First-principles data

Hg5Zn4S3Te6 in P1
functional: PBE
energy of mixing from Hg3STe2 and Zn3STe2 in the P3m1 structure: 10.76 meV/atom